Simulation summary

V3Cr4 in R-3
functional: r2SCAN
density of states within about 0.4 eV of the Fermi level: 0.872 states/eV per atom

Sn4S3Te in C2/m
functional: TM
remark: doubtful: it includes the strain energy of another functional's geometry
formation energy: -0.4 eV per atom